Computed values

HISS predicts that a Ga dangling bond (backed by three N) with Mg in place of the Ga near the interface of Al2O3 on Al0.25Ga0.75N(0001) (d = 0.8 Å into Al₀.₂₅Ga₀.₇₅N, interface 1: Ga-polar Al₀.₂₅Ga₀.₇₅N(0001)/Al₂O₃) (remark: one site in one model; a hybrid's energy for a metal is a doubtful reference; not checked against measurements) has a passivation reaction energy (negative if exothermic) exchanging atoms with hcp Mg and α-Ga (Fermi level at mid-gap of Al0.25Ga0.75N) of -0.90 eV.